We ran DFT-HSE06 on the Mo$_{\mathrm{Ge}}$ defect in rutile GeO$_2$ [P4$_2$/mnm, tetragonal] (1 in every 16 substituted) and found that its theoretical E$_{gap}$ (HOMO-LUMO) is 1.783 eV and its net spin magnetization integrated over the cell is 2 μ_B. We ran DFT-r2SCAN on TaRh$_5$Ga$_4$ [P4/mmm, tetragonal] and found that its atomic volume is 14 A^3/atom. When a neutral Ba interstitial in BaRhBiO6 [P312] (27-atom cell) is calculated with SCAN+rVV10, the net spin magnetization integrated over the cell is 4 μ_B and the highest spin moment of any atom is 0.747 μ_B. We ran DFT-PBEsol on GeSi6C [Amm2] and found that its electronic DOS in a window of about ±0.4 eV centered on the Fermi energy is 0.145 states/eV per atom. We ran DFT-PBEsol on the Lu$_{\mathrm{Ru}}$ defect in TiSi2-type RuAl$_2$ (1 in every 8 substituted) and found that its theoretical E$_{gap}$ (HOMO-LUMO) is 0.000 eV. We ran DFT-PBEsol on a neutral O interstitial in Zr4TaNb3N8 [Amm2] (32-atom cell, from the pure elements) and found that its defect formation enthalpy ΔH$_f$ is 0.0 eV. We ran SCAN on a (11$\bar{2}$0)-oriented surface of Ba$_2$NH [P$\bar{3}$m1, trigonal] (7.7 Å thin film) and found that its CBM depth below vacuum is 0.9 eV. When the Ni$_{\mathrm{Ti}}^{0}$ defect in TiPdNiGa [F$\bar{4}$3m, cubic] (32-atom supercell, referenced to the pure elements) is calculated with DFT-PBEsol, the defect formation enthalpy ΔH$_f$ is 1.5 eV. We ran DFT-r2SCAN on YTe$_2$ [C2/m, monoclinic] and found that its atomic volume is 31 A^3/atom. We ran HISS on a (001)-oriented surface of Y$_2$GaTe [Cmcm, orthorhombic] (10.3 Å thin film) (remark: doubtful: it includes the strain energy of another functional's geometry) and found that its surface energy is 1.1 J/m². We ran HISS+SOC on a (110)-oriented surface of CaYPt$_2$ [P4/mmm, tetragonal] (4.9 Å thin film) and found that its electronic DOS in a window of about ±0.2 eV centered on the Fermi energy is 0.439 states/eV per atom. We ran DFT-PBEsol on FeRh$_4$Si$_2$ [R$\bar{3}$m, rhombohedral] and found that its lowest zone-center optical phonon frequency (negative if imaginary) is 144.0 cm-1. We ran DFT-r2SCAN on a (100)-oriented surface of TiNbGe [P4/nmm, tetragonal] (10.8 Å thin film) and found that its E$_{vac}$ − E$_F$ is 4.0 eV. We ran DFT-PBEsol on GeSb$_2$Te$_4$ [R3m, rhombohedral] and found that its theoretical E$_{gap}$ (HOMO-LUMO) is 0.171 eV. When the (001) surface of TiSnS4 [P21/c] (9.1 Å film) is calculated with DFT-PBEsol, the CBM depth below vacuum is 5.1 eV. We ran DFT-r2SCAN on the V$_{\mathrm{Sr}}^{0}$ defect in SrAsH [P2$_1$/m, monoclinic] (48-atom supercell) and found that its mean outward relaxation of the nearest neighbours around the defect is -0.377 Å and its maximum host-atom displacement is 0.419 Å. We ran DFT-HSE06 on RbMnP [P4/nmm] and found that its net spin moment is 1.3 μB/atom. When the Na$_{\mathrm{Si}}$ defect in B2 RuSi (1 in every 16 substituted) is calculated with r²SCAN+D3(BJ)-ATM (remark: doubtful), the electronic DOS in a window of about ±0.4 eV centered on the Fermi energy is 0.201 states/eV per atom. We ran DFT-PBEsol on the Pd$_{\mathrm{Ir}}$ defect in Cs$_2$KIrBr$_6$ [Fm$\bar{3}$m, cubic] (1 in every 4 substituted) and found that its net spin magnetization integrated over the cell is 1 μ_B and its highest spin moment of any atom is 0.462 μ_B. When the S$_{\mathrm{O}}$ defect (site 1 of 3) in CaSeO$_4$ [Cmce, orthorhombic] (1 in every 16 substituted) is calculated with optB86b-vdW (remark: doubtful: it includes the strain energy of another functional's geometry), the energy of substitution is 2.7 eV. When a (10$\bar{1}$1)-oriented surface of Ta$_2$MoN$_3$ [P$\bar{6}$2m, hexagonal] (9.7 Å thin film) is calculated with DFT-HSE06, the E$_{vac}$ − E$_F$ is 4.0 eV. When a (010)-oriented surface of Ca$_2$N$_2$I [C2/c, monoclinic] (8.1 Å thin film) is calculated with DFT-PBEsol, the surface energy is 0.6 J/m². We ran DFT-r2SCAN on ordered Ba$_{0.5}$Sr$_{0.25}$Ca$_{0.25}$Se$_{0.75}$S$_{0.25}$ [Pm, monoclinic] and found that its enthalpy of formation is -2.4 eV atom⁻¹. When the (010) surface of Pb3Zn2S5 [C2/m] (8.2 Å film) is calculated with HSEsol+SOC, the theoretical electronic band gap is 1.8 eV.